We ran optPBE-vdW on zinc substituting for gallium (Zn_Ga) in Mg₂RuGa₃ in R3̄m (1/12 substitution) and found that its density of states within about 0.4 eV of the Fermi level is 0.394 states/eV per atom.
We ran DFT-PBEsol on NbPdZn₂ in P4/mmm (remark: without LO-TO splitting) and found that its highest zone-center phonon frequency is 231 cm-1.
When TiTaNb₃C₄ in Cm is calculated with HISS+SOC, the density of states within about 0.4 eV of the Fermi level is 0.266 states/eV per atom.
When TiHf₅Zr₃ in P6̄2m is calculated with DFT (r2SCAN), the density is 10.29 g/cm³, the mean distance to the nearest neighbour is 2.913 Å, the lattice constant a is 8.577 Å, the lattice constant c is 3.074 Å, the mean distance from Zr to its 11 nearest neighbours is 3.109 Å and the mean distance from Hf to its 11 nearest neighbours is 3.155 Å.